Crystal  Case  Functional  Remark  Result
alpha-cristobalite SiO2 (101) surface carrying 4.9 × 10¹⁴ single silanols/cm²  band of the Si-O stretch of O bonded to Hf and Si (mixed with the O-C stretch of CH2 bonded to C and O; one mode per cell) at the reacting site after the step O-H* + Hf(OEt)4 → O-Hf(OEt)3* + EtOH, simulation cell of 1.6 nm²  rev-vdW-DF2  such values missed their lab check in r2SCAN+rVV10; the product may have lower forms  harmonic wavenumber 1029 cm-1
4H-SiC  C-on-Si antisite defect neighboring vanadium at the Si position, 4H polytype, charge 0, C1 symmetry, local vibrational mode: the 2nd highest of 6, in a phonon gap  HSE06 at r2SCAN's lattice  its lab check passed, but had no case like this  harmonic wavenumber (96-site cell, one k-point) 711 cm-1
Ru(0001), with a quarter layer of O in hcp hollows (2×2)  band of the antisymmetric deformation of CH3 bonded to Si (mixed with the antisymmetric deformation of CH3 bonded to N; umbrella of CH3 bonded to N; 7 modes per cell) at the reacting site after the step SiMe3(NMe2) → SiMe3* + NMe2*, 1.0 nm² cell  r2SCAN+rVV10  such values missed their lab check in r2SCAN+rVV10; the product may have lower forms  harmonic wavenumber (intensity-weighted mean) 1441 cm-1; harmonic wavenumber with D in place of H 1039 cm-1
a-InGaZnO4 surface at a coverage of 6.9 OH/nm²  band of the symmetric C-H stretch of CH3 bonded to C (one mode per cell) at the reacting site after the step O-H* + ZnEt2 → O-ZnEt* + C2H6, simulation cell of 1.2 nm²  r2SCAN+rVV10  such values missed their lab check in r2SCAN+rVV10; one small patch, and a learned potential made the glass; noisy force constants; the product may have lower forms  harmonic wavenumber 2988 cm-1; anharmonic wavenumber (Morse estimate) 2855 cm-1; harmonic wavenumber with D in place of H 2146 cm-1
bare Mo(110)  band of the umbrella of CH3 bonded to Si (one mode per cell) at the reacting site after the step SiMe3(NMe2) → SiMe3* + NMe2*, 1.1 nm² cell  rev-vdW-DF2  such values missed their lab check in r2SCAN+rVV10; the product may have lower forms  harmonic wavenumber 1200 cm-1
β-Ga2O3  Si at the Ga position neighboring Ti at the Ga position, charge +1, at a 4-fold site of Ga and a 6-fold site of Ga, Cs symmetry, local vibrational mode: the 3rd highest of 4  RPBE at r2SCAN's lattice  its lab check passed, but had no case like this  harmonic wavenumber 845 cm-1
GaN  P at the N position neighboring a vacancy on the N sublattice, charge 0, Cs symmetry, local vibrational mode: the 3rd highest of 3, in a phonon gap  HSE06 at r2SCAN's lattice  its lab check passed, but had no case like this  harmonic wavenumber 448 cm-1
clean (111) surface of iridium  band of the rock of CH3 bonded to Al (mixed with the Al-C stretch of CH3 bonded to Al; 2 modes per cell) at the reacting site before the step Cl* + AlMe2* → AlMe2Cl (earlier: AlMe2Cl monomer dissociates at its bond to Cl), simulation cell of 1.0 nm²  r2SCAN+rVV10  such values missed their lab check in r2SCAN+rVV10  harmonic wavenumber (intensity-weighted mean) 657 cm-1; harmonic wavenumber with D in place of H 504 cm-1